Simulation summary

θ-Al₂O₃ (C2/m, #12), Mg_Al-Si_Al associate, charge +1, spin 1/2, on the Al site with 4 O at a mean 1.77 Å and the Al site with 6 O at a mean 1.93 Å, about C1 symmetry, nucleus: Si with 4 O at 1.62 to 1.67 Å, part of the defect, 4.38 Å from the atom with the most spin by HSE06 (remark: HSE06, which gave the structure, may spread the hole too far; the isotropic part lacks core polarization) → eigenvalue of A(²⁹Si) closest to zero -0.27 MHz, ²⁹Si principal hyperfine coupling constant (intermediate in magnitude) 0.37 MHz, ²⁹Si HF tensor principal value A_ii (largest in magnitude) 0.39 MHz
F-terminated Ge(100)-(2×1) (one F per dimer atom), etch step (*Ge)2(*GeF)GeF + Cl2(g) → (*Ge)2GeClF + *GeClF (Cl2 breaking the Ge-Ge dimer bond), 1.28 nm² surface cell by r2SCAN+rVV10 → ΔZPE for reactant adsorption 0.02 eV, zero-point energy difference, product minus isolated reactants 0.03 eV
monoclinic ZrO₂, Nb_Zr-Y_Zr associate, charge -1, spin 1/2, about C1 symmetry, nucleus: Nb with 7 O at 2.01 to 2.28 Å, part of the defect and with the most spin by r2SCAN on HSE06 geometries → net unpaired spin inside the atomic Voronoi polyhedron 0.721 electrons
N vacancy with 2 H atoms added near the interface between Al₂SiO₅ and GaN(0001), 1.5 Å into the GaN from its (0001) gallium-face interface with Al₂SiO₅ (interface 1) by r2SCAN (remark: one site in one model; the defect moves or rebonds away from this site; includes a wider rearrangement of the stack; not checked against measurements) → binding energy (positive if bound) relative to 2 separate atoms of interstitial H 5.1 Å into the GaN (Fermi level at mid-gap of GaN) 0.93 eV
hexagonal La2O3 (P-3m1), Y on La's site next to Y on La's site, charge 0, atom: O with 2 Y at 2.24 to 2.33 Å and 2 La at 2.35 Å, 2.2 Å from the defect by PBEsol ΔSCF on r2SCAN geometries (remark: such values missed their lab check) → oxygen 1s core-electron binding energy minus its value at the same site in the defect-free lattice 0.02 eV, O 1s XPS chemical shift vs. the mean of all oxygen sites in the defect-free crystal 0.15 eV
the reaction Ti(CH3CH(CH3)O)2* + H* → Ti(CH3CH(CH3)O)* + CH3CH(CH3)OH* on Si/Ti-terminated Ti5Si3(0001) by harmonic transition-state theory on optB88-vdW//rev-vdW-DF2 (remark: the same calculation in rev-vdW-DF2 missed its lab check on barriers; the program warned about an electronic state) → log10 of the forward rate coefficient in s⁻¹ per surface site at 200 °C, for unit coverages of the reactants -20.1, log10 of the forward rate coefficient in s⁻¹ per surface site at 300 °C, for unit coverages of the reactants -14.1, log10 of the forward rate coefficient in s⁻¹ per surface site at 400 °C, for unit coverages of the reactants -10.0, log10(k_rev/s⁻¹) at 300 °C, per site at unit coverages 8.2
reaction of the F⁻ anion with Si(GeH₃)(OH)₂–GeH₃ (model compound for SiGe) that cleaves the Si–Ge linkage in water, plus 6 explicit H2O, etchant conc. 1 M, proceeding associatively by PBE0-D3(BJ)/SMD//B3LYP-D4 (remark: this method missed its lab check; ωB97M-V's barriers for Ge and SiGe are far above those from measured etch rates) → Gibbs free energy of activation ΔG‡ at 25 °C for the greatest climb from the reactants or any previously reached minimum 37.6 kJ/mol, decadic logarithm of the Eyring–Polanyi rate per bond in s⁻¹ at 25 °C with etchant at 1 mol dm⁻³ 6.2
HCOOH adsorbate on Ru(0001) predosed with 1.3 dmbd per square nanometre, 1.59 nm² cell, dmbd: 2,3-dimethylbutadiene by rev-vdW-DF2 (remark: this method missed its lab check on clean surfaces) → surface binding energy of the adsorbate, E_b (negative if bound) -0.82 eV
amorphous Ga2O3, Ga atom (bonded to 4 O; 3.01 Å from the defect) at interstitial H (charge +1; as a hydroxyl; nearest metals Ga at 2.3 Å, Ga at 2.4 Å, Ga at 2.7 Å, Ga at 2.7 Å and Ga at 3.0 Å) by HSE06 on r2SCAN geometries (remark: such values missed their lab check; a learned potential made the glass) → ⁷¹Ga C_Q 12.6 MHz
2H-MoS₂, C_S center, total magnetic moment 0 μB for q = 0 and 1 μB for q = -1 by HSE06 + one-dimensional multiphonon theory (remark: other routes probably dominate; such values missed their lab check badly, and real capture can be far faster) → direct multiphonon hole capture cross-section at 150 K, charge state -1 5.9e-19 cm², direct multiphonon hole capture cross-section at 450 K, charge state -1 9.5e-18 cm², hole trapping coefficient at 300 K via direct multiphonon emission, trap charge state -1 prior to capture 3.1e-11 cm³/s, local Arrhenius activation energy of the cross-section for capturing a hole at charge -1, near 300 K 0.08 eV
Si(100)-(2×1):H,NH₂ with one of each on every dimer and all NH₂ along the same edge of the row, F atom (in CHF2; bonded to C; accepting an H bond from N; one of 2 alike) of reacted CF2 (turned into CHF2 (with H from the slab, on N)), coverage = 0.85/nm2 by r2SCAN ΔSCF on r2SCAN+rVV10 geometries (remark: not checked against measurements; other products may be lower) → F 1s core-level shift (CLS) from the line of F bound to C in gas-phase CF₂ -4.45 eV, initial-state term of ΔE_B(F 1s) relative to F attached to C in CF₂ gas -2.42 eV, final-state component ΔE_final of the F 1s shift from F bonded to C in CF₂ gas -2.03 eV
hydroxylated (1̄11) surface of monoclinic HfO₂ with 2.3 terminal OH/nm² and 2.3 bridging OH/nm², band of the Hf-O stretch of OH bonded to Hf (one mode per cell) at the reacting site before the step O-H* + SiCl4 → O-SiCl3* + HCl, cell area 1.3 nm² by rev-vdW-DF2 (remark: such values missed their lab check in r2SCAN+rVV10; less sure, as it couples to atoms that were held) → ω_harm 517 1/cm
amorphous In-Zn oxide (In:Zn = 1:1), O atom (bonded to 4 In; 3.77 Å from the defect) at interstitial H (charge +1; as a hydroxyl; nearest metals In at 2.6 Å, In at 2.6 Å, In at 2.8 Å, Zn at 2.9 Å and Zn at 3.1 Å) by r2SCAN (remark: not checked against measurements; a learned potential made the glass; without the cell's charged background, about 0.2 eV higher per unit of positive charge; with the core hole its sign may differ) → O 1s BE shift (initial state only) vs. mean O BE of the defect-free film 0.29 eV, O 1s BE shift (initial state only, same atom, defective minus pristine) 0.23 eV
Cl diffusion along the Σ3(112)[11̄0] symmetric tilt GB in fcc Ir by PBEsol (remark: the same calculation in r2SCAN missed its lab check) → segregation energy relative to the most stable site in bulk Ir (negative = favourable) -1.61 eV
Si2CN4 (Aea2), Se on N's site, on the 8b site with 1 C neighbours at a mean 1.21 Å, with chemical potentials relative to the elements of 0 eV for Se and 0 eV for N by r2SCAN with HSE06 band edges (remark: the host itself is unstable; the chemical potentials are unsure; not converged with the cell's size; not checked against measurements) → energy of formation for net charge +1 with the electron chemical potential at the VBM 0.57 eV, energy of formation for net charge 0 with the electron chemical potential at the VBM 3.07 eV, energy of formation for net charge -1 with the electron chemical potential at the VBM 6.70 eV, formation energy with the Fermi level at midgap 3.07 eV
amorphous multicomponent oxide with In, Ga and Zn cations in a mole ratio of 2:1:3, O atom (bonded to 3 In and 1 Zn; 3.49 Å from the defect) at an O vacancy holding two H (charge +2; as one H on metal and a hydroxyl; the missing O was bonded to 4 In; nearest metals In at 2.2 Å, In at 2.2 Å, In at 2.5 Å, Zn at 3.0 Å and In at 3.1 Å) by r2SCAN (remark: such values missed their lab check; a learned potential made the glass; includes a lasting rearrangement of the glass) → electric quadrupole coupling constant C_Q of the O-17 nucleus 2.47 MHz, asymmetry parameter of the nuclear quadrupole interaction 0.43
α-cristobalite SiO₂(101) with a single-silanol surface concentration of 4.9 × 10¹⁴ cm⁻², reaction O-H* + ZrCp(NMe2)3 → O-Zr(NMe2)3* + CpH (first ligand exchange), 1.63 nm² supercell by HSE06-D3(BJ)//r2SCAN+rVV10 with a ωB97M-V cluster correction (remark: r2SCAN+rVV10 missed its lab check on barriers; a barrierless path may exist; a higher saddle may lie on the way) → energy barrier relative to the adsorbed reactants 1.03 eV, TS energy relative to isolated reactants -0.08 eV
amorphous oxide of In and Zn in the atomic ratio 1:2, O atom (of a hydroxyl; neighbours Zn at 2.11 Å (which has 5 O), Zn at 2.13 Å (4 O), In at 2.32 Å (5 O); H at 0.989 Å; 0.99 Å from the defect) at interstitial H (charge +1; as a hydroxyl; nearest metals Zn at 2.4 Å, Zn at 2.5 Å, Zn at 2.6 Å, In at 2.7 Å and Zn at 3.0 Å), 1 eV line broadening, absolute energy scale set by the measured peak of ZnO by r2SCAN with a full core hole (remark: such values missed their lab check; a learned potential made the glass) → O K-edge XANES onset energy at σ = 0.25 Mb 533.38 eV, centre of gravity of the oxygen K-edge X-ray absorption spectrum over 528–548 eV 539.11 eV, energy of the 1st of 2 peaks in the oxygen K-edge X-ray absorption spectrum 538.7 eV, absorption peak position E_peak at the O K edge (peak 2 of 2) 543.0 eV
reaction Al(iPr-amd)(C2H5)* → Al(iPr-amd)* + C2H5* on Al/Cu-terminated θ-CuAl2(101), iPr-amd: N,N'-diisopropylacetamidinate by rev-vdW-DF2 → Al–C distance in the transition state, breaking bond 2.75 angstrom, transition-state imaginary-mode wavenumber with immobile slab atoms, sign dropped 71 1/cm, q_Bader(ads) at the TS 0.28 e, zero-point vibrational energy correction to the forward reaction barrier -0.01 eV
transition state of the gas-phase oxidative addition Ir(hfac)(CO)2 + SiH4 → IrH(SiH3)(hfac)(CO)2, singlet path; hfac: hexafluoroacetylacetonate by ωB97X-D3(BJ) → distance between the Si and H atoms of the bond being broken 1.58 angstrom, Mayer bond order (MBO) of the Si–H bond being broken 0.72, incipient Ir–Si bond distance 2.64 angstrom, forming-bond Ir-Si Mayer BO 0.40, incipient Ir–H bond distance 1.90 angstrom, forming-bond Ir-H Mayer BO 0.22
amorphous oxide of Ga and Zn in the atomic ratio 1:5, Zn atom (bonded to 4 O at 1.91 to 2.08 Å) (the lower in coupling of 2 such), defect-free quenched configuration #4 by r2SCAN with semicore states (remark: such values missed their lab check; a learned potential made the glass) → ⁶⁷Zn NMR quadrupolar coupling parameter C_Q 25.0 MHz
amorphous InGaZnO₄ (a-InGaZnO₄), O atom (bonded to 2 In and 2 Ga; to 2 Ga and 1 Zn without the defect; 1.70 Å from the defect) at an O vacancy with one H 4.1 Å away (charge -1; as H on metal; the missing O was bonded to 2 Ga and 1 Zn; the metals nearest to the vacant site are In at 2.0 Å, In at 2.1 Å, In at 2.4 Å, Ga at 2.8 Å and Ga at 3.5 Å) by LAK on r2SCAN geometries (remark: such values missed their lab check; a learned potential made the glass; it may ionize in a larger cell; metals trap two of the electrons, and in HSE06 such forms are almost never as stable as charge +1) → electric quadrupole coupling constant C_Q of the O-17 nucleus 1.92 MHz
CuAu-I Ga₀.₅Al₀.₅As, Pd_Al center, atomically ordered alloy by r2SCAN with HSE06 band edges (remark: such peaks were too low in GaN) → luminescence peak if a centre of charge 0 captures an electron radiatively 0.76 eV
(0001) face of beta-Si₃N₄ bearing 6.0 fluorine atoms and 6.0 NH groups per square nanometer, etch step (*N)2(*NH)SiF + CF4(g) → (*N)2SiF2 + *NH(CF3) (CF4 breaking the Si-N back bond (to *NH)), 1.50 nm² surface cell by transition-state theory on HSE06-D3(BJ)//r2SCAN+rVV10 (remark: r2SCAN+rVV10 missed its lab check on barriers; a structure isn't fully relaxed) → log₁₀[r(1 Torr, 25 °C)/s⁻¹] for reaction from the gas phase (r per free site) -80.1, log₁₀[r(1 Torr, 250 °C)/s⁻¹] for reaction from the gas phase (r per free site) -45.0, log₁₀[r(1 Torr, 600 °C)/s⁻¹] for reaction from the gas phase (r per free site) -26.2, base-10 logarithm of the first-order rate constant in s⁻¹ for reaction of the adsorbed reactant at 25 °C -72.2, base-10 logarithm of the first-order rate constant in s⁻¹ for reaction of the adsorbed reactant at 250 °C -36.4